DFT results

Calculations on the sublimation 1/2 Hf2(hmds)2(NMe2)4Cl2(s) → HfC10ClH30N3Si2(g) (crystalline molecular solid, C2/c symmetry, primitive-cell Z = 2) with r2SCAN+rVV10//rev-vdW-DF2 (remark: the same calculation in rev-vdW-DF2 missed its lab check on differences between like compounds) yield a static sublimation energy (no vibrations) of 125.1 kJ/mol and a sublimation enthalpy at 298 K (estimated as the static energy minus 2RT) of 120.1 kJ/mol.

With PBE0-D4//rev-vdW-DF2, we obtain for solid C6H20N4Si (SMILES CN(C)N[Si](C)(C)NN(C)C) (crystalline molecular solid, P-1 symmetry, primitive-cell Z = 2) (remark: the same calculation in rev-vdW-DF2 missed its lab check on differences between like compounds) a static sublimation energy (no vibrations) of 81.9 kJ/mol, a sublimation enthalpy at 298 K of 75.2 kJ/mol and a D4 dispersion part of the static sublimation energy of 82.8 kJ/mol.

With PBE0-D4//rev-vdW-DF2, we obtain for solid Zn(phen)(acac)2 (molecular crystal, space group Pbcn, 4 formula units per primitive cell) (remark: the same calculation in rev-vdW-DF2 missed its lab check on differences between like compounds) a static sublimation energy (no vibrations) of 182.7 kJ/mol, a sublimation enthalpy at 298 K (estimated as the static energy minus 2RT) of 177.8 kJ/mol and a D4 dispersion part of the static sublimation energy of 169.6 kJ/mol.

With PBE0-D4//rev-vdW-DF2, we obtain for Mn(CO)4(NO) as a crystalline solid (crystalline molecular solid, C2/c symmetry, primitive-cell Z = 2) (remark: the same calculation in rev-vdW-DF2 missed its lab check on differences between like compounds; the crystal's bond lengths may be wrong, to judge by measurements) a static sublimation energy (no vibrations) of 61.8 kJ/mol, a sublimation enthalpy at 298 K of 57.0 kJ/mol and a D4 dispersion part of the static sublimation energy of 66.3 kJ/mol.

With PBE0-D4//rev-vdW-DF2, we obtain for the sublimation 1/2 Al2(NHtBu)2(NMe2)4(s) → AlC8H22N3(g) (molecular crystal, space group P21/c, 2 formula units per primitive cell) (remark: the same calculation in rev-vdW-DF2 missed its lab check on differences between like compounds) a static sublimation energy (no vibrations) of 181.0 kJ/mol and a sublimation enthalpy at 298 K (estimated as the static energy minus 2RT) of 176.1 kJ/mol.

With r2SCAN-D4//rev-vdW-DF2, we obtain for solid Fe(thd)3 (molecular crystal, SG C2/c, 4 f.u./primitive cell, hypothetical packing from the Sc analog, disordered structure modeled as ordered) (remark: the same calculation in rev-vdW-DF2 missed its lab check on differences between like compounds) a static sublimation energy (no vibrations) of 136.3 kJ/mol, a sublimation enthalpy at 298 K (estimated as the static energy minus 2RT) of 131.4 kJ/mol and a D4 dispersion part of the static sublimation energy of 100.9 kJ/mol.

With PBE0-D4//rev-vdW-DF2, we obtain for solid Ni(C13H14) (C13H14 has SMILES c1c[cH-]c(CCCc2ccc[cH-]2)c1) (crystalline molecular solid, P21/c symmetry, primitive-cell Z = 4) (remark: the same calculation in rev-vdW-DF2 missed its lab check on differences between like compounds) a static sublimation energy (no vibrations) of 87.5 kJ/mol, a sublimation enthalpy at 298 K (estimated as the static energy minus 2RT) of 82.5 kJ/mol and a D4 dispersion part of the static sublimation energy of 90.9 kJ/mol.

With rev-vdW-DF2, we obtain for the sublimation 1/2 Al2(C5H8N3)2(Me)4(s) → AlC7H14N3(g) (C5H8N3 has SMILES C1CN2CC[N-]C2=N1) (molecular crystal, space group P-1, 2 formula units per primitive cell, an ordered model of a disordered crystal) (remark: this method missed its lab check on differences between like compounds; this functional's sublimation energies depend on the pseudopotentials) a static sublimation energy (no vibrations) of 206.5 kJ/mol and a sublimation enthalpy at 298 K (estimated as the static energy minus 2RT) of 201.5 kJ/mol.

Calculations on the sublimation Li8(OtBu)8(s) → Li8(OtBu)8(g) (crystalline molecular solid, I-4 symmetry, primitive-cell Z = 1) with PBE0-D4//rev-vdW-DF2 (remark: the same calculation in rev-vdW-DF2 missed its lab check on differences between like compounds; the crystal's structure is less sure, from a coarse mesh) yield a static sublimation energy (no vibrations) of 137.4 kJ/mol, a sublimation enthalpy at 298 K of 134.6 kJ/mol and a D4 dispersion part of the static sublimation energy of 167.3 kJ/mol.

Calculations on solid Nb(acac)(OMe)2Cl2 (crystalline molecular solid, P21/c symmetry, primitive-cell Z = 4) with r2SCAN-D4//rev-vdW-DF2 (remark: the same calculation in rev-vdW-DF2 missed its lab check on differences between like compounds) yield a static sublimation energy (no vibrations) of 105.6 kJ/mol, a sublimation enthalpy at 298 K (estimated as the static energy minus 2RT) of 100.7 kJ/mol and a D4 dispersion part of the static sublimation energy of 52.6 kJ/mol.

With r2SCAN+rVV10//rev-vdW-DF2, we obtain for solid In(py)Br3 (molecular crystal of Pbca symmetry, primitive cell containing 8 formula units) (remark: the same calculation in rev-vdW-DF2 missed its lab check on differences between like compounds; the crystal's structure is less sure, from a coarse mesh) a static sublimation energy (no vibrations) of 121.0 kJ/mol and a sublimation enthalpy at 298 K of 115.6 kJ/mol.

With r2SCAN-D4//rev-vdW-DF2, we obtain for the transfer of Mo2Cl10 from the crystal to the gas phase (crystalline molecular solid, P-1 symmetry, primitive-cell Z = 1) (remark: the same calculation in rev-vdW-DF2 missed its lab check on differences between like compounds; the crystal has an imaginary mode; the crystal's electronic state is unsure) a static sublimation energy (no vibrations) of 111.6 kJ/mol, a sublimation enthalpy at 298 K of 106.9 kJ/mol and a D4 dispersion part of the static sublimation energy of 74.0 kJ/mol.

Calculations on solid Ru(cod)(acac)2 (crystalline molecular solid, P21/c symmetry, primitive-cell Z = 4) with rev-vdW-DF2 (remark: this method missed its lab check on differences between like compounds; this functional's sublimation energies depend on the pseudopotentials) yield a static sublimation energy (no vibrations) of 128.7 kJ/mol, a sublimation enthalpy at 298 K (estimated as the static energy minus 2RT) of 123.7 kJ/mol, an energy to separate the crystal into unrelaxed molecules of 134.5 kJ/mol and an energy change of a free molecule on relaxing from its shape in the crystal of -5.8 kJ/mol.

Calculations on solid Hf(C6H10NO)2(NEt2)2 (C6H10NO has SMILES CN=C(C)C=C(C)[O-]) (molecular solid, C2/c, 2 f.u. per primitive cell, assumed isostructural with the zirconium analogue) with r2SCAN+rVV10//rev-vdW-DF2 (remark: the same calculation in rev-vdW-DF2 missed its lab check on differences between like compounds) yield a static sublimation energy (no vibrations) of 140.4 kJ/mol and a sublimation enthalpy at 298 K (estimated as the static energy minus 2RT) of 135.5 kJ/mol.

With PBE0-D4//rev-vdW-DF2, we obtain for solid Ru(cod)(C7H7F) (C7H7F has SMILES Cc1ccc(F)cc1) (molecular crystal, sp. gr. P21/c, Z_prim = 4, one ordered configuration of the disordered crystal) (remark: the same calculation in rev-vdW-DF2 missed its lab check on differences between like compounds) a static sublimation energy (no vibrations) of 95.8 kJ/mol, a sublimation enthalpy at 298 K (estimated as the static energy minus 2RT) of 90.8 kJ/mol and a D4 dispersion part of the static sublimation energy of 105.6 kJ/mol.

Calculations on the sublimation La2(C4H14NSi2)6(s) → La2(C4H14NSi2)6(g) (C4H14NSi2 has SMILES C[SiH](C)[N-][SiH](C)C) (crystalline molecular solid, P-1 symmetry, primitive-cell Z = 2) with r2SCAN+rVV10//rev-vdW-DF2 (remark: the same calculation in rev-vdW-DF2 missed its lab check on differences between like compounds) yield a static sublimation energy (no vibrations) of 193.9 kJ/mol and a sublimation enthalpy at 298 K of 191.9 kJ/mol.